Computed values

Within PBEsol, YSe2 [P4/nmm] is found to have a volume of 22.0 Å³/atom.